r²SCAN+rVV10 gives EtSH adsorbed on dried amorphous SiO2, with strained, exposed Si and 1.4 free OH per nm² (adsorbed without dissociation, 0.69/nm²) (remark: this method missed its lab check; one small patch, and a learned potential made the glass; the surface is metastable, as it has a lower form; at best metastable, as a reacted form is lower in r2SCAN+rVV10) an adsorption energy, defined as E(adsorbate/surface) − E(surface) − E(free adsorbate) of -1.02 eV.